Simulation summary

WSi [No. 187] by r2SCAN meta-GGA -> principal plasma energy ratio ħω_p,mid/ħω_p,max 0.79, integrated solar absorptance A$_{sol}$ of an optically flat surface 51 %, visible light transmittance of a film 10 nm thick 39 %, plasmonic figure of merit −ε′/ε″ at 633 nm 0.00, optical reflectance for 633 nm light 40 %, reflectivity difference ΔR between polarisations at λ = 633 nm 0 points
Bi3TiO7 [C2221] by r2SCAN meta-GGA -> principal plasma energy ratio ħω_p,mid/ħω_p,max 0.72, integrated solar absorptance A$_{sol}$ of an optically flat surface 79 %, visible light transmittance of a film 10 nm thick 81 %, plasmonic figure of merit −ε′/ε″ at 633 nm 0.00, optical reflectance for 633 nm light 17 %, reflectivity difference ΔR between polarisations at λ = 633 nm 3 points
LaScTe$_6$ [No. 59] by r2SCAN+rVV10 -> principal plasma energy ratio ħω_p,mid/ħω_p,max 1, integrated solar absorptance A$_{sol}$ of an optically flat surface 43 %, visible light transmittance of a film 10 nm thick 51 %, plasmonic figure of merit −ε′/ε″ at 1064 nm 2.49, optical reflectance for 1064 nm light 70 %, reflectivity difference ΔR between polarisations at λ = 1064 nm 64 points
NbSiSb [P4/nmm] by r2SCAN meta-GGA -> principal plasma energy ratio ħω_p,mid/ħω_p,max 1, integrated solar absorptance A$_{sol}$ of an optically flat surface 52 %, visible light transmittance of a film 10 nm thick 20 %, plasmonic figure of merit −ε′/ε″ at 532 nm 0.00, optical reflectance for 532 nm light 50 %, reflectivity difference ΔR between polarisations at λ = 532 nm 8 points
intermetallic IrBi2 [P2_1/c] by r2SCAN meta-GGA (remark: only rough, in a semimetal) -> principal plasma energy ratio ħω_p,mid/ħω_p,max 0.99
PtGe$_4$ [No. 68] by r2SCAN meta-GGA -> principal plasma energy ratio ħω_p,mid/ħω_p,max 0.86, integrated solar absorptance A$_{sol}$ of an optically flat surface 35 %, visible light transmittance of a film 10 nm thick 12 %, plasmonic figure of merit −ε′/ε″ at 633 nm 0.03, optical reflectance for 633 nm light 64 %, reflectivity difference ΔR between polarisations at λ = 633 nm 4 points
K$_2$AgAu$_2$ [No. 71] by r2SCAN+rVV10 -> principal plasma energy ratio ħω_p,mid/ħω_p,max 0.81, integrated solar absorptance A$_{sol}$ of an optically flat surface 48 %, visible light transmittance of a film 10 nm thick 60 %, plasmonic figure of merit −ε′/ε″ at 633 nm 0.77, optical reflectance for 633 nm light 44 %, reflectivity difference ΔR between polarisations at λ = 633 nm 63 points
Ba$_7$LaSi$_{16}$ [No. 164] by r2SCAN+rVV10 -> principal plasma energy ratio ħω_p,mid/ħω_p,max 1, integrated solar absorptance A$_{sol}$ of an optically flat surface 55 %, visible light transmittance of a film 10 nm thick 32 %, plasmonic figure of merit −ε′/ε″ at 633 nm 0.00, optical reflectance for 633 nm light 43 %, reflectivity difference ΔR between polarisations at λ = 633 nm 3 points
Ti$_2$Ni$_2$Sn [No. 136] by r2SCAN meta-GGA -> principal plasma energy ratio ħω_p,mid/ħω_p,max 0.86, integrated solar absorptance A$_{sol}$ of an optically flat surface 40 %, visible light transmittance of a film 10 nm thick 18 %, plasmonic figure of merit −ε′/ε″ at 633 nm 0.07, optical reflectance for 633 nm light 59 %, reflectivity difference ΔR between polarisations at λ = 633 nm 8 points
Nd$_4$SbTe$_3$ [No. 221] by r2SCAN meta-GGA -> principal plasma energy ratio ħω_p,mid/ħω_p,max 1, integrated solar absorptance A$_{sol}$ of an optically flat surface 52 %, visible light transmittance of a film 10 nm thick 65 %, plasmonic figure of merit −ε′/ε″ at 633 nm 0.00, optical reflectance for 633 nm light 15 %, reflectivity difference ΔR between polarisations at λ = 633 nm 0 points
NbMo$_2$Al [No. 40] by r2SCAN meta-GGA -> principal plasma energy ratio ħω_p,mid/ħω_p,max 0.97, integrated solar absorptance A$_{sol}$ of an optically flat surface 38 %, visible light transmittance of a film 10 nm thick 16 %, plasmonic figure of merit −ε′/ε″ at 633 nm 0.00, optical reflectance for 633 nm light 57 %, reflectivity difference ΔR between polarisations at λ = 633 nm 1 points
SnMoO$_2$ [No. 12] by r2SCAN meta-GGA -> principal plasma energy ratio ħω_p,mid/ħω_p,max 1, integrated solar absorptance A$_{sol}$ of an optically flat surface 42 %, visible light transmittance of a film 10 nm thick 51 %, plasmonic figure of merit −ε′/ε″ at 633 nm 0.74, optical reflectance for 633 nm light 57 %, reflectivity difference ΔR between polarisations at λ = 633 nm 51 points